With LDA (VWN), we obtain for the (111) surface of TiAg3 (Pm-3m) (4.7 Å film) an average DOS within approximately ±0.2 eV of the Fermi level of 1.292 states/eV per atom, a spin polarisation near the Fermi level of 55.32 % and a maximum local spin moment of 0.891 μB.

With PBE+D3(BJ), we obtain for the (010) facet of Ga₂AsP (No. 8) (film thickness 5.9 Å) an EA of 4.51 eV.